Calculated properties

ScB3O6 (C2)
functional: DFT-HSE06
calculated band gap: 6.21 eV